Task: estimate the MACE-MPA-0 (machine-learned potential) result for cubic GeHfO3 [No. 221].
Answer: E_f -2.30 eV atom⁻¹